LiTi2Ir (P4/nmm) was studied in DFT-PBEsol, where its modulus of elasticity in shear equals 43 GPa and its Young modulus equals 106 GPa.
CsZr3CoP2S2 (R-3m) was studied in DFT-r2SCAN, where its E_surf for the lowest-energy termination of the most easily formed face equals 0.35 J m-2 and its electron work function for the energetically most favorable surface orientation and termination equals 1.85 eV.
U3Ni3Sb4 (I-43d) was studied in DFT-PBEsol, where its modulus of elasticity in shear equals 63 GPa and its Young modulus equals 163 GPa.
Zr7W2Ge2C8 (P6_3/mmc) was studied in DFT (LDA), where its modulus of elasticity in shear equals 147 GPa and its Young modulus equals 365 GPa.
The (100) facet of CuAlSi2P4 (I-4) (slab: large) was studied in the study of adsorption in HSE06+D4 (starting from r2SCAN's structures) (remark: at this coverage), where its adsorption energy of hydrogen from HSE06 with the D4 dispersion correction equals -0.15 eV.
Within DFT-r2SCAN, La7Al4B36 (I4/mmm) is found to have a K0 of 156 GPa.
Sr5CdIr4O18 (C2) was studied in DFT-r2SCAN, where its ρ equals 6.33 g/cm3, its E_compound − E_competing phases equals 35 meV atom⁻¹ and its cohesive energy equals 4.91 eV per atom.
K3ScAs2 (Ibam) was studied in DFT-r2SCAN, where its volume per atom equals 34 Å³/atom.